DFT results

Compound  Space group  Case  Functional  Remark  Result
TiMoCo  Imm2  on the lattice of WMoCo  PBEsol  -  polycrystalline shear wave velocity 2.623 km s⁻¹; ΘD (elastic) 366.5 K
S  P21/c  at 4 GPa  GLLB-SC  doubtful  effective mass of electrons 1.05 m_0
Mg4ZrAg5  P4/mmm  +1% biaxial strain in the (110) plane  PBEsol  -  electronic density of states near the Fermi level (within about 0.2 eV) 0.472 states/eV per atom; energy relative to the unstrained structure 1.576 meV per atom; half-trace of the in-plane stress tensor (compression negative) 1.386 GPa
AuCsTe  Cmcm, #63  -  HSE06  -  calculated energy gap 2.50 eV
BiAg5O5  C2/m, #12  under biaxial strain of +1.6% in the (001) plane, other dimensions fixed  PBEsol  -  electronic density of states near the Fermi level (within about 0.4 eV) 0.356 states/eV per atom; energy relative to the unstrained structure 4.317 meV per atom; half-trace of the in-plane stress tensor (compression negative) 3.256 GPa
CoFCl  P2_1/m, #11  spin-parallel state  LDA  -  V/N 14.1 Å³/atom
ZnIn2S2TeSe  P1  -  PBEsol+U  -  calculated energy gap 0.95 eV
IrTi5  C2/m, #12  -  HSE06  -  electronic density of states near the Fermi level (within about 0.2 eV) 0.918 states/eV per atom
Ti3Ru2Cu  P4/mmm  -  PET-MAD-S 1.6 (machine-learned potential)  -  bulk modulus 139 GPa
AuV  P4/mmm, #123  +1.5% uniaxial deformation along [001]  SevenNet-l3i5 (machine-learned potential)  -  energy relative to the unstrained structure 0.783 meV per atom; longitudinal stress in uniaxial tension (+) or compression (−) 1.110 GPa
HgMnF2  C2/m, #12  ε_biax = +1% in the (001) plane  PBEsol  -  lattice parameter a 15.66 Å; b-axis lattice constant 3.333 Å; unit-cell parameter c 5.822 Å; calculated density 6.482 g cm⁻³; average nearest-neighbor distance 2.437 Å; shortest bond length from Hg to its first coordination sphere 3.333 Å
Zn3NaKO4  Cm, #8  ε_biax = +2.25% in the (001) plane  r2SCAN  doubtful  hole effective mass (harmonic mean over directions) 1.379 m_0
InCdLiSe3  Cm, #8  -  r2SCAN  -  V/N 27.1 Å³/atom
C6Br6  P21/c  -  HSE06+D3  -  V/N 23.1 Å³/atom
Co6Hf2B  Fm-3m, #225  under biaxial strain of +1.5% in the (001) plane, other dimensions fixed  SCAN  -  electronic density of states near the Fermi level (within about 0.2 eV) 0.264 states/eV per atom; spin polarization near EF -85.15 %; maximum local spin moment 0.815 Bohr magnetons
GaInCd2Ag2  Pm, #6  ε_biax = +1.2% in the (001) plane  optB88-vdW  -  electronic density of states near the Fermi level (within about 0.2 eV) 0.315 states/eV per atom